DFT results

r2SCAN+rVV10 gives ordered ZnSe₀.₂₅S₀.₇₅ (R3m) a shear elastic modulus of 34 GPa and a Young's modulus of 88 GPa.

r2SCAN+rVV10 gives CsPd2Sb (P63/mmc) a shear elastic modulus of 18 GPa and a Young's modulus of 49 GPa.

r2SCAN+rVV10 gives bcc Fe (Im-3m) a shear elastic modulus of 69 GPa and a Young's modulus of 184 GPa. In experiments on Fe (Im-3m), the shear modulus is 81.4 GPa (α) and the Young's modulus is 210 GPa (welded).

r2SCAN meta-GGA gives SnPd₅Y (P4/mmm) a shear elastic modulus of 47 GPa and a Young's modulus of 127 GPa.

r2SCAN+rVV10 predicts that Hg₅Tl₂Te₈ (I-4m2) has a shear elastic modulus of 12 GPa and a Young's modulus of 32 GPa.

r2SCAN meta-GGA gives GaBe₂CuSe₄ (I-4) a shear elastic modulus of 43 GPa and a Young's modulus of 109 GPa.

r2SCAN meta-GGA gives Be₄Ru (I4/m) a shear elastic modulus of 102 GPa and a Young's modulus of 252 GPa.

r2SCAN meta-GGA predicts that Ca3RhGa3 (C2/m) has a shear elastic modulus of 24 GPa and a Young's modulus of 61 GPa.

r2SCAN+rVV10 gives ZnCu₂SiSe₂S₂ (C2) a shear elastic modulus of 35 GPa.

r2SCAN meta-GGA predicts that Al₂Y₄O (I4/mmm) has a shear elastic modulus of 41 GPa and a Young's modulus of 104 GPa.

r2SCAN meta-GGA gives Hf5BN4 (I4/m) a shear elastic modulus of 181 GPa and a Young's modulus of 440 GPa.

r2SCAN meta-GGA gives GaSc₃O (Pm-3m) a shear elastic modulus of 74 GPa and a Young's modulus of 182 GPa.

r2SCAN meta-GGA predicts that Ti4C3 (C2/m) has a shear elastic modulus of 134 GPa and a Young's modulus of 328 GPa.

r2SCAN meta-GGA predicts that Ge₅Te₆ (R-3m) has a shear elastic modulus of 8 GPa and a Young's modulus of 23 GPa.

r2SCAN meta-GGA gives Ga₅Co₃Ho₂ (Ibam) a shear elastic modulus of 63 GPa and a Young's modulus of 158 GPa.

r2SCAN meta-GGA predicts that Ga₃AgAs₂Se₂ (P-4m2) has a shear elastic modulus of 28 GPa and a Young's modulus of 74 GPa.

r2SCAN meta-GGA gives HfBa₂S₄ (I4/mmm) a shear elastic modulus of 33 GPa and a Young's modulus of 84 GPa.

r2SCAN meta-GGA predicts that Nb₂Se₂S (P2₁/m) has a shear elastic modulus of 42 GPa and a Young's modulus of 107 GPa.

r2SCAN meta-GGA predicts that Sc₃S₂ (R-3m) has a shear elastic modulus of 46 GPa and a Young's modulus of 118 GPa.

r2SCAN+U predicts that TiAgF₆ (P-1) has a shear elastic modulus of 14 GPa and a Young's modulus of 35 GPa.

r2SCAN meta-GGA predicts that SrIr6B4 (P6/mmm) has a shear elastic modulus of 111.7 GPa and a Young's modulus of 289 GPa.

r2SCAN meta-GGA predicts that InRhEr (P-62m) has a shear elastic modulus of 32 GPa and a Young's modulus of 88 GPa.

r2SCAN+rVV10 gives Pd21Ge8 (I41/a) a shear elastic modulus of 36 GPa and a Young's modulus of 102 GPa.

r2SCAN meta-GGA predicts that MnFe4Ga (P3m1) has a shear elastic modulus of 66 GPa and a Young's modulus of 171 GPa.